Simulation summary

Pt/β-Ga2O3 junction, Pt(110) on β-Ga2O3(100), with Ge_Ga at the interface, 1.89 x 10^14 cm^-2 by hybrid DFT (HSE06) (remark: a lone dopant may differ; an idealized interface; the same calculation in r2SCAN failed its lab check on Si and Ge) -> electron barrier height 0.85 eV, ΦBp 3.34 eV
Th(100) [Fm-3m]/BaTe(100) [Fm-3m] by r2SCAN+rVV10 (remark: this method failed a lab check: work of separation) -> work of separation W_sep 0.89 J/m^2
NbB/CdZnTe2(001) stack by r2SCAN with HSE06 band edges (remark: this method failed its lab check) -> Schottky barrier Φn 1.04 eV, Schottky barrier Φp 0.43 eV
Cr(110) on HfO2(−111) (baddeleyite structure) by r2SCAN+rVV10 (remark: this method failed a lab check: a work of adhesion's change between two substrates) -> work of separation W_sep 2.07 J/m^2, Wad (capped at 2γ_metal) 2.07 J/m^2, contact angle 110 deg
MoB(001) [I41/amd]/Ni2B(101) [I4/mcm] by r2SCAN+rVV10 -> work of separation W_sep 4.71 J/m^2, shortest interfacial contact distance 1.87 angstrom, Φ(MoB) − Φ(Ni2B) -0.29 eV
Pm-3m ScAl3(100) on F-43m BP(100) by r2SCAN+rVV10 with HSE06 band edges (remark: this method failed a lab check: a barrier's change between two metals on one substrate) -> Schottky barrier Φn 1.27 eV, Schottky barrier Φp 0.68 eV
CaMg2As2(0001) [P-3m1] on top of YOF(0001) [R-3m] by r2SCAN+rVV10 with HSE06 band edges -> valence band offset Ev(CaMg2As2) − Ev(YOF) 4.63 eV, conduction band offset Ec(CaMg2As2) − Ec(YOF) -0.18 eV
Sb segregated at the SiO2/Si(110) interface on the Si site, graded interface model, 0.8 x 10^14 cm^-2 by DFT (r2SCAN) (remark: another sort of site lies lower; a nearly equal site gives another shift; includes band bending; an idealized interface; this method failed its lab check) -> electron potential energy step due to the dopant, SiO2 side minus Si side -0.46 eV
W(110) deposited on β-gallia-structured Ga2O3(010) by r2SCAN+rVV10 (remark: the interface didn't stay intact) -> interfacial separation 1.15 angstrom
LiNbO2(0001) [P63/mmc] contacted by Ni3B(010) [Pnma] by r2SCAN+rVV10 with HSE06 band edges (remark: this method failed a lab check: a barrier's change between two metals on one substrate) -> Schottky barrier Φn 1.94 eV, Schottky barrier Φp 0.42 eV
CuAlO2(01-12) [R-3m]/SrZn2P2(0001) [P-3m1] by r2SCAN+rVV10 -> work of separation W_sep 0.64 J/m^2, shortest interfacial contact distance 2.13 angstrom, dipole potential step across the interface -0.51 eV
CoSi/AlGaAs2(001) stack by DFT (r2SCAN) -> specific interface energy γi 1.88 J/m^2
Si0.34375Ge0.65625/Si0.4375Ge0.5Sn0.0625 on Ge(001) by HSE06 with spin–orbit coupling -> conduction band offset Ec(Si0.4375Ge0.5Sn0.0625) − Ec(Si0.34375Ge0.65625) 0.006 eV, valence band offset Ev(Si0.34375Ge0.65625) − Ev(Si0.4375Ge0.5Sn0.0625) 0.028 eV, calculated energy gap of Si0.34375Ge0.65625 0.737 eV, calculated energy gap of Si0.4375Ge0.5Sn0.0625 0.772 eV
1L-WS2 contacted by Y(10-10) by r2SCAN+rVV10 with HSE06 band edges (remark: this method failed a lab check: a barrier's change between two contacts, against spectra) -> Schottky barrier Φn 0.632 eV, Schottky barrier Φp 1.434 eV
F-43m CdTe(110) on F-43m GaAs(110) by r2SCAN+rVV10 with dielectric-dependent hybrid r2SCAN band edges (remark: this method missed its lab check) -> valence band offset Ev(CdTe) − Ev(GaAs) -0.54 eV, conduction band offset Ec(CdTe) − Ec(GaAs) -0.28 eV; vs experiment: the interface of GaAs with CdTe: valence band offset 0.21 eV (in size, (110) face, crystalline CdTe on cleaved GaAs(110), photoemission), conduction band offset 0.03 eV (in size, (001) face, average, CdTe(001) on GaAs(001), photoemission)
crystalline Pd3Ir on amorphous HfSiO4 by DFT (r2SCAN) (remark: a learned potential made the glass; this method failed its lab check) -> WF_eff 5.302 eV
Pnna BiTaO4(010) on P63/mmc BaAgSb(0001) by r2SCAN+rVV10 with HSE06 band edges -> valence band offset Ev(BiTaO4) − Ev(BaAgSb) -3.36 eV, conduction band offset Ec(BiTaO4) − Ec(BaAgSb) 0.50 eV
PtO2/HfNCl vdW heterojunction by r2SCAN+rVV10 -> interlayer adhesion energy 14.85 meV/Å², interlayer spacing 2.942 angstrom, interlayer dipole step 0.07 eV
LaSi2/β-Ga2O3(001) stack by r2SCAN with HSE06 band edges (remark: this method failed its lab check) -> Schottky barrier Φn -0.07 eV, Schottky barrier Φp 4.26 eV
SrO(100) [Fm-3m] on top of ScNiSb(110) [F-43m] by r2SCAN+rVV10 with HSE06 band edges -> valence band offset Ev(SrO) − Ev(ScNiSb) -3.35 eV, conduction band offset Ec(SrO) − Ec(ScNiSb) 1.07 eV
MoO3 on ZrNCl by HSE06 with r2SCAN's spin-orbit shift (remark: unreliable, as it has next to no gap) -> calculated energy gap of ZrNCl 2.881 eV, calculated energy gap of MoO3 3.037 eV
I4/mcm CuAl2(110) on P4/nmm CaHI(001) by r2SCAN+rVV10 -> shortest interfacial contact distance 3.15 angstrom, dipole potential step across the interface 0.68 eV
LiCl(100) [Fm-3m]/In2O3(100) [Ia-3] by r2SCAN+rVV10 -> work of separation W_sep 0.78 J/m^2, shortest interfacial contact distance 1.80 angstrom, dipole potential step across the interface -0.52 eV
YZn on Si(110) by r2SCAN with HSE06 band edges (remark: this method failed its lab check) -> Schottky barrier Φn 0.31 eV, Schottky barrier Φp 0.81 eV